Simulation summary

According to r2SCAN, rhombohedral Ba1 H6 Si1 in R-3m, no. 166 has an electron density of states mass of 0.40 m_e, an effective density of conduction states at 300 K of 6.2e+18 per cm³, a distance to the next conduction band of 1.96 eV, a hole mass of 0.99 m_e, a hole density of states mass of 2.0 m_e and an effective density of valence states at 300 K of 7.2e+19 per cm³.
At the r²SCAN+rVV10 level, monoclinic C₁₄H₁₈Cl₂N₂S₂ in P2₁/c, no. 14 shows an electron density of states mass of 4.4 m_e, an effective density of conduction states at 300 K of 2.3e+20 per cm³, a distance to the next conduction band of 0.00 eV, a hole mass of 10 m_e, a hole density of states mass of 10 m_e and an effective density of valence states at 300 K of 8.1e+20 per cm³.
According to r2SCAN, LiAg2PdCl6 in P1 has an electron density of states mass of 3.6 m_e, an effective density of conduction states at 300 K of 1.7e+20 per cm³, a distance to the next conduction band of its spin of 0.11 eV, a hole mass of 7.1 m_e, a hole density of states mass of 6.9 m_e and an effective density of valence states at 300 K of 4.5e+20 per cm³.
According to r²SCAN+rVV10, orthorhombic P2 S7 Zr1 in Fddd, no. 70 has an electron density of states mass of 5.4 m_e, an effective density of conduction states at 300 K of 3.1e+20 per cm³, a distance to the next conduction band of 0.00 eV, a hole mass of 2.3 m_e, a hole density of states mass of 4.7 m_e and an effective density of valence states at 300 K of 2.6e+20 per cm³.
At the r2SCAN level, cotunnite-type calcium fluoride shows an electron density of states mass of 0.64 m_e, an effective density of conduction states at 300 K of 1.3e+19 per cm³, a distance to the next conduction band of 0.04 eV, a hole mass of 4.9 m_e, a hole density of states mass of 6.2 m_e and an effective density of valence states at 300 K of 3.8e+20 per cm³.
At the r2SCAN level, orthorhombic Ag2 F3 K1 in Cmc2₁, no. 36 shows an electron density of states mass of 0.57 m_e, an effective density of conduction states at 300 K of 1.1e+19 per cm³, a distance to the next conduction band of 3.37 eV, a hole mass of 4.2 m_e, a hole density of states mass of 4.4 m_e and an effective density of valence states at 300 K of 2.3e+20 per cm³.
According to r2SCAN, NaZn4P3 in R-3m has an electron density of states mass of 1.6 m_e, an effective density of conduction states at 300 K of 5e+19 per cm³, a distance to the next conduction band of 0.93 eV, a hole mass of 0.54 m_e, a hole density of states mass of 1.1 m_e and an effective density of valence states at 300 K of 2.9e+19 per cm³.
At the r2SCAN level, orthorhombic Na1 P5 in Pnma, no. 62 shows an electron density of states mass of 1.4 m_e, an effective density of conduction states at 300 K of 4.1e+19 per cm³, a distance to the next conduction band of 0.00 eV, a hole mass of 0.65 m_e, a hole density of states mass of 1.9 m_e and an effective density of valence states at 300 K of 6.5e+19 per cm³.
According to r2SCAN, monoclinic La1 O6 Ra2 Ta1 in C2/m, no. 12 has an electron density of states mass of 1.4 m_e, an effective density of conduction states at 300 K of 4e+19 per cm³, a distance to the next conduction band of 0.52 eV, a hole mass of 3.3 m_e, a hole density of states mass of 10 m_e and an effective density of valence states at 300 K of 8e+20 per cm³.
At the r2SCAN level, orthorhombic yttrium monoxide in Pmmn, no. 59 shows an electron density of states mass of 5.5 m_e, an effective density of conduction states at 300 K of 3.3e+20 per cm³, a distance to the next conduction band of its spin of 0.39 eV, a hole mass of 1.7 m_e, a hole density of states mass of 3.2 m_e and an effective density of valence states at 300 K of 1.5e+20 per cm³.
According to r²SCAN+rVV10, monoclinic C₂₀H₂₈Na₂O₂₆Zn in C2/m, no. 12 has an electron density of states mass of 6.8 m_e, an effective density of conduction states at 300 K of 4.4e+20 per cm³, a distance to the next conduction band of 0.34 eV, a hole mass of 4.2 m_e, a hole density of states mass of 8.1 m_e and an effective density of valence states at 300 K of 5.8e+20 per cm³.
According to r2SCAN, orthorhombic Bi1 O5 Rb1 Sr2 in Immm, no. 71 has an electron density of states mass of 0.63 m_e, an effective density of conduction states at 300 K of 1.3e+19 per cm³, a distance to the next conduction band of 3.26 eV, a hole mass of 3.4 m_e, a hole density of states mass of 8.1 m_e and an effective density of valence states at 300 K of 5.7e+20 per cm³.
According to r²SCAN+U, AcUZrO6 in P-31c has an electron density of states mass of 11 m_e, an effective density of conduction states at 300 K of 9.6e+20 per cm³, a distance to the next conduction band of its spin of 0.00 eV, a distance to the conduction bottom of the other spin of 0.27 eV, a hole density of states mass of 25 m_e and an effective density of valence states at 300 K of 3.2e+21 per cm³.
According to r2SCAN, orthorhombic Na2 S2 Zn1 in Ibam, no. 72 has an electron density of states mass of 0.28 m_e, an effective density of conduction states at 300 K of 3.6e+18 per cm³, a distance to the next conduction band of 1.23 eV, a hole mass of 1.7 m_e, a hole density of states mass of 2.4 m_e and an effective density of valence states at 300 K of 9.3e+19 per cm³.
According to r2SCAN, tetragonal Ac2 K2 O10 Ti3 in I4/mmm, no. 139 has an electron density of states mass of 1.2 m_e, an effective density of conduction states at 300 K of 3.3e+19 per cm³, a distance to the next conduction band of 0.57 eV, a hole mass of 2.7 m_e, a hole density of states mass of 7.3 m_e and an effective density of valence states at 300 K of 4.9e+20 per cm³.
At the r2SCAN level, SrHfO3 in Cmcm shows an electron density of states mass of 0.77 m_e, an effective density of conduction states at 300 K of 1.7e+19 per cm³, a distance to the next conduction band of 0.11 eV, a hole mass of 2.5 m_e, a hole density of states mass of 4.8 m_e and an effective density of valence states at 300 K of 2.6e+20 per cm³.